Computed values

| compound | symmetry | case | theory | remark | result |
|---|---|---|---|---|---|
| ordered Hg$_{0.4}$Zn$_{0.6}$Te | Cm | neutral Te self-interstitial ($\mathrm{Te_{i}}$), 30-atom cell, from the pure elements | r2SCAN+SOC | doubtful: it includes the strain energy of another functional's geometry | energy of formation 2.0 eV |
| φ-AgIn$_2$ | - | Ni-for-In substitution ($\mathrm{Ni_{In}}$), 1 in 16 | HSEsol | - | average DOS within approximately ±0.4 eV of the Fermi level 0.338 states/eV per atom |
| AgAl$_2$FeRh$_4$ | P4/mmm | - | MS1 | - | net spin moment 0.6 μB/atom |
| AsBaSc | P4/nmm | - | PET-MAD-S 1.6 (machine-learned potential) | - | Voigt–Reuss–Hill shear modulus 10.16 GPa; VRH-averaged elastic modulus E 26.85 GPa; elastic constant C$_{11}$ 72.39 GPa; elastic constant C$_{12}$ 25.30 GPa; elastic constant C$_{13}$ 10.22 GPa; elastic constant C$_{33}$ 25.27 GPa |
| Cu$_3$Sn | P6$_3$/mmc | - | r2SCAN+rVV10 | - | average DOS within approximately ±0.4 eV of the Fermi level 0.247 states/eV per atom |
| RuInPb | Imma | - | PET-OMAD-S (machine-learned potential) | - | formation energy per atom 0.2 eV/atom |
| PSb$_3$Te$_4$Y$_8$ | R$\bar{3}$m | neutral Sb antisite on the Y site ($\mathrm{Sb_{Y}}$) (next to 3 Sb and 3 Te), 32-atom cell, from the pure elements | DFT (LDA) | doubtful: it includes the strain energy of another functional's geometry | energy of formation 3.3 eV |
| O$_2$ScY | R$\bar{3}$m | Bi-for-Sc substitution ($\mathrm{Bi_{Sc}}$), 1 in 7 | r2SCAN+rVV10 | doubtful | net spin magnetisation per cell 0.214 Bohr magnetons; highest spin magnetic moment among all atomic sites 0.009 Bohr magnetons |